DFT results

[r2SCAN] Nb7Ru6B8 (space group P6/m), (10-10) surface, ending in Ru over NbRu: direction-averaged surface stress (tensile positive) = 3.7 N/m
[r2SCAN+rVV10 with HSE06 band edges] Mg2Cd2TeSe3 (space group C2), F on Te's site, in the growth that favours it most (remark: further charges may be stable): formation energy with the Fermi level at midgap = 1.07 eV